Co3IrNi2 (11-20) in P3m1, 5.1 Å film by GGA-PBEsol -> workfunction 4.73 eV